Computed values

We ran r2SCAN+rVV10 on orthorhombic ZnNiRuY2 (space group Imm2) (+1% (001) biaxial strain) and found that its density of states within about 0.2 eV of the Fermi level is 0.649 states/eV per atom, its energy relative to the unstrained cell is 1.908 meV/atom and its mean in-plane stress, positive in tension is 1.461 GPa.
When tetragonal Pt2RhSc (space group P4/mmm) (-2% uniaxial strain parallel to [100]) is calculated with optB88-vdW, the density of states within about 0.2 eV of the Fermi level is 0.890 states/eV per atom, the mean Fermi velocity is 4.069 10⁵ m/s, the energy relative to the unstrained cell is 3.849 meV/atom and the uniaxial stress, positive in tension is -3.844 GPa.
We ran DFT (PBEsol) on cubic SnNi4Zr (space group F-43m) and found that its density of states within about 0.2 eV of the Fermi level is 0.955 states/eV per atom, its Drude plasma energy (mean over directions) is 2.395 eV and its resistivity times mean free path, ρλ (mean over directions) is 15.70 10⁻¹⁶ Ω m².
We ran HSEsol+SOC on cubic Cu4PtAl (space group F-43m) and found that its density of states within about 0.2 eV of the Fermi level is 0.260 states/eV per atom.
When cubic Pt3Ti5 (space group Im-3m) (in the unit cell of Ti5Rh3) is calculated with DFT (r2SCAN), the density of states within about 0.2 eV of the Fermi level is 0.797 states/eV per atom.
We ran hybrid DFT (HSE06) on Ca2ZnCd3Ga2Al2 (space group C2) (+1.5% shear strain between [001] and [010]) and found that its density of states within about 0.2 eV of the Fermi level is 0.264 states/eV per atom, its energy relative to the unstrained cell is 0.494 meV/atom and its shear stress is 0.478 GPa.
We ran r2SCAN+rVV10 on orthorhombic Al4CuCoTa4 (space group Amm2) and found that its density of states within about 0.2 eV of the Fermi level is 0.460 states/eV per atom, its spin polarisation near the Fermi level is 12.08 % and its largest spin moment on one atom is 1.454 μB.
We ran DFT (r2SCAN) on trigonal Zr2ScN3 (space group P-3m1) (in the unit cell of YZr2N3) and found that its density of states within about 0.2 eV of the Fermi level is 0.284 states/eV per atom.
We ran mBEEF on As2Te5 (space group C2/m) and found that its density of states within about 0.2 eV of the Fermi level is 0.077 states/eV per atom.
We ran r2SCAN+rVV10 on Pt2Mo-type Ni2Mo (space group Immm) (-3% (001) biaxial strain) and found that its density of states within about 0.2 eV of the Fermi level is 0.619 states/eV per atom, its mean Fermi velocity is 4.102 10⁵ m/s, its energy relative to the unstrained cell is 32.37 meV/atom and its mean in-plane stress, positive in tension is -14.72 GPa.
When cubic Pd3Ru (space group Pm-3m) is calculated with HISS+SOC, the density of states within about 0.2 eV of the Fermi level is 0.612 states/eV per atom and the mean Fermi velocity is 4.666 10⁵ m/s.
When cubic AlGaZnNi (space group F-43m) is calculated with DFT (r2SCAN), the density of states within about 0.2 eV of the Fermi level is 0.432 states/eV per atom, the mean Fermi velocity is 6.901 10⁵ m/s, the Drude plasma energy (mean over directions) is 6.484 eV and the resistivity times mean free path, ρλ (mean over directions) is 9.057 10⁻¹⁶ Ω m².